Sc3CoAl3Sn2 [P-62m, no. 189]
functional: DFT-PBEsol
density of states within about 0.2 eV of the Fermi level: 0.358 states/eV per atom
shear modulus (Hill average): 64.31 GPa
Young's modulus (Hill average): 156.6 GPa
elastic constant C11: 160.9 GPa
elastic constant C12: 54.57 GPa
elastic constant C13: 57.51 GPa

V2TaSn [Cmcm, no. 63], -1.5% biaxial strain parallel to (001)
functional: DFT-r2SCAN
density of states within about 0.2 eV of the Fermi level: 0.800 states/eV per atom
energy relative to the unstrained cell: 7.401 meV/atom
mean in-plane stress, positive in tension: -4.797 GPa

V2Sn [I4/mmm, no. 139], (100) biaxial strain, ε_∥ = +2%, ε_⊥ = 0
functional: r2SCAN+SOC
density of states within about 0.2 eV of the Fermi level: 0.639 states/eV per atom
mean Fermi velocity: 3.315 10⁵ m/s
energy relative to the unstrained cell: 13.06 meV/atom
mean in-plane stress, positive in tension: 6.363 GPa

Nb4TaC2N3 [P-6m2, no. 187]
functional: DFT-PBEsol
density of states within about 0.2 eV of the Fermi level: 0.430 states/eV per atom
shear modulus (Hill average): 192.4 GPa
Young's modulus (Hill average): 480.8 GPa
elastic constant C11: 568.5 GPa
elastic constant C12: 205.1 GPa
elastic constant C13: 131.9 GPa

Ir5Al4Ge [P4/mmm], -2% uniaxial strain along [110]
functional: HISS
density of states within about 0.2 eV of the Fermi level: 0.167 states/eV per atom
uniaxial stress, positive in tension: -6.537 GPa

La2YTi [Pmmm], on the lattice of La2YSc
functional: DFT-r2SCAN
density of states within about 0.2 eV of the Fermi level: 1.375 states/eV per atom
Drude plasma energy (mean over directions): 3.063 eV
resistivity times mean free path, ρλ (mean over directions): 18.11 10⁻¹⁶ Ω m²

V2MoCr [F-43m, no. 216], (001) biaxial strain, ε_∥ = +3%, ε_⊥ = 0
functional: DFT-PBEsol
density of states within about 0.2 eV of the Fermi level: 0.954 states/eV per atom
mean Fermi velocity: 4.566 10⁵ m/s
energy relative to the unstrained cell: 37.47 meV/atom
mean in-plane stress, positive in tension: 14.30 GPa

Ti2CAs [R-3m]
functional: DFT-HSE06
density of states within about 0.2 eV of the Fermi level: 0.442 states/eV per atom
mean Fermi velocity: 4.753 10⁵ m/s

NbMoB2 [Pmc2_1, no. 26]
functional: r2SCAN+SOC
density of states within about 0.2 eV of the Fermi level: 0.403 states/eV per atom

LiRu2Si [Fm-3m]
functional: DFT-PBEsol
density of states within about 0.2 eV of the Fermi level: 0.953 states/eV per atom
mean Fermi velocity: 5.298 10⁵ m/s

Hf2PdSi2 [Immm, no. 71], P = 3 GPa
functional: r2SCAN-L
density of states within about 0.2 eV of the Fermi level: 0.524 states/eV per atom

Zr2MoCu [Fm-3m, no. 225]
functional: DFT-r2SCAN
density of states within about 0.2 eV of the Fermi level: 0.687 states/eV per atom
mean Fermi velocity: 4.330 10⁵ m/s
Drude plasma energy (mean over directions): 4.737 eV
resistivity times mean free path, ρλ (mean over directions): 10.57 10⁻¹⁶ Ω m²

VIr7 [Fm-3m, no. 225]
functional: rSCAN
density of states within about 0.2 eV of the Fermi level: 0.743 states/eV per atom

RhPt5 [Cmmm, no. 65], (010) biaxial strain, ε_∥ = +3%, ε_⊥ = 0
functional: TPSS
density of states within about 0.2 eV of the Fermi level: 2.022 states/eV per atom

HfTa2N [P4/nmm, no. 129]
functional: SCAN+rVV10
density of states within about 0.2 eV of the Fermi level: 0.616 states/eV per atom

AgNiSb2 [P-3m1]
functional: DFT-r2SCAN
density of states within about 0.2 eV of the Fermi level: 0.331 states/eV per atom
mean Fermi velocity: 7.747 10⁵ m/s
Drude plasma energy (mean over directions): 5.572 eV
Drude plasma energy (in the basal plane): 6.133 eV
Drude plasma energy (along c): 4.234 eV
resistivity times mean free path, ρλ (mean over directions): 13.86 10⁻¹⁶ Ω m²